## intermediate of the gas-phase ligand exchange TiCpCl3 + AlH3 → TiHCpCl2 + AlH2Cl, singlet spin state, old bonds retained alongside the new
PW6B95-D3(BJ)//ωB97X-D3(BJ) results
remark: not checked against measurements
enthalpy at 298 K with respect to the infinitely separated reactants: -98.4 kJ mol⁻¹

## wurtzite GaN with Ca on 25% of the cation sites and Si on 25% of the cation sites, stress-free, one quasi-random Ga24Ca12Si12N48 cell
PBEsol results
remark: not checked against measurements
piezoelectrically stiffened longitudinal sound velocity along the c axis: 7.52 km/s